Simulation summary

compound	symmetry	case	theory	remark	result
hexagonal AlN	P6_3mc	substitutional Na on the Al site at a pure-edge threading dislocation (b = a), Burgers vector 1/3⟨11-20⟩, line along [0001], glide plane (1-100), core structure: 4 ring, one defect per 10.0 Å of line	HSE06 on r2SCAN geometries	the same calculation in r2SCAN missed its lab check in Si; the clean core has a lower form, which was corrected for	dislocation binding energy for a Fermi level 0.5 eV above the valence band maximum, positive if attractive 2.95 eV; dislocation binding energy for a Fermi level 3.72 eV above the valence band maximum, positive if attractive 2.96 eV
cubic Si	Fd-3m	Mg on an interstitial site at the Shockley partial with a 90° angle between Burgers vector and dislocation line, Burgers vector 1/6⟨112⟩, line along ⟨110⟩, glide plane (111), core structure: glide set, with the single-period reconstruction, one defect per 15.4 Å of line	DFT-r2SCAN	this method missed its lab check; the clean core has a lower form, which was corrected for	dislocation binding energy for a Fermi level 0.08 eV above the valence band maximum, positive if attractive 0.73 eV; dislocation binding energy for a Fermi level 0.59 eV above the valence band maximum, positive if attractive 1.10 eV
SiC	F-43m	Cu on Si's site at the Si core of the 90° Shockley partial, Burgers vector 1/6⟨112⟩, line along ⟨110⟩, glide plane (111), core structure: glide set, with the double-period reconstruction, one defect per 12.3 Å of line	dielectric-dependent r2SCAN hybrid on r2SCAN geometries	the same calculation in r2SCAN missed its lab check in Si	dislocation binding energy of the defect with charge 0, positive if attractive 2.86 eV
hexagonal GaN	P6_3mc	sodium interstitial at an a-type edge dislocation threading along [0001], Burgers vector 1/3⟨11-20⟩, line along [0001], glide plane (1-100), core structure: 5/7 ring, one defect per 10.4 Å of line	HSE06 on r2SCAN geometries	the same calculation in r2SCAN missed its lab check in Si	dislocation binding energy of the defect with charge +1, positive if attractive 3.27 eV
cubic C	Fd-3m	Sn_C at the 30° Shockley partial, Burgers vector 1/6⟨112⟩, line along ⟨110⟩, glide plane (111), core structure: glide set, with its core atoms paired along the line, one defect per 10.1 Å of line	dielectric-dependent r2SCAN hybrid on r2SCAN geometries	the same calculation in r2SCAN missed its lab check in Si	dislocation binding energy of the defect with charge 0, positive if attractive 3.43 eV
cubic InP	F-43m	In-site Ge at the In core of the 90° Lomer dislocation, Burgers vector 1/2⟨110⟩, line along ⟨110⟩, glide plane (001), core structure: 5/7 ring, one defect per 16.7 Å of line	HSE06 on r2SCAN geometries	the same calculation in r2SCAN missed its lab check in Si; includes the potential of a charged line, which depends on the cell; the crystal between the cell's cores is strongly sheared	dislocation binding energy for a Fermi level 0.59 eV above the valence band maximum, positive if attractive 1.29 eV; dislocation binding energy for a Fermi level 0.91 eV above the valence band maximum, positive if attractive 1.29 eV
cubic GaAs	F-43m	interstitial Ni atom at the Ga-type core of the Frank partial of vacancy character, b = 1/3⟨111⟩, ξ = ⟨110⟩, SF plane (111), best core geometry from the search, supercell length 16.0 Å per defect along the line	HSE06 on r2SCAN geometries	the same calculation in r2SCAN missed its lab check in Si; includes the potential of a charged line, which depends on the cell	dislocation binding energy for a Fermi level 0.1 eV above the valence band maximum, positive if attractive 1.05 eV; dislocation binding energy for a Fermi level 1.22 eV above the valence band maximum, positive if attractive 1.05 eV
Ge	Fd-3m	Mn on Ge's site at the perfect screw dislocation, Burgers vector 1/2⟨110⟩, line along ⟨110⟩, core structure: glide set, reconstructed with a double period, one defect per 16.1 Å of line	dielectric-dependent r2SCAN hybrid on r2SCAN geometries	the same calculation in r2SCAN missed its lab check in Si; an electronic state is unsure	binding energy to the dislocation, positive if they attract, Fermi level 48% of the way up the gap, charge -1 at the core and -2 in the bulk 1.12 eV